crystal  space group  functional  formation energy from the elements [eV per atom]  expt.
BaMg3PbBiF  P4/nmm  r²SCAN  -1.27  -
AcGaSi  #187  r²SCAN  -0.70  -
ThAu3  #59  r²SCAN  -0.69  -
Ba2BiScO5  Ima2  r²SCAN  -2.76  -
PtPb2  #140  r2SCAN+rVV10  -0.17  -
Cs2YbCl4  #139  r2SCAN+rVV10  -2.53  -
Y2MgTe4  #166  r2SCAN+rVV10  -1.43  -
BeInF3  Pnma  r2SCAN+rVV10  -2.84  -
NaGdO2  I41/amd  r²SCAN  -2.95  -
Bi2ZnTiO6  #107  rev-vdW-DF2  -1.92  -
monoclinic ThC2  -  r2SCAN+rVV10  -0.40  formation enthalpy = -122.2 kJ/mol (monoclinic, 298 K)
LiSmS2  #166  r²SCAN  -2.08  -
SiO2  #152  r2SCAN+rVV10  -3.06  formation enthalpy = -910.7 kJ/mol, or -3.146 eV/atom (alpha quartz, single crystal, 298.15 K)
KZn4P3  R-3m  r²SCAN  -0.41  -
NiPdO4  P2/c  r2SCAN+rVV10  -0.66  -
Ba3AlGeF5  R-3m  r²SCAN  -3.25  -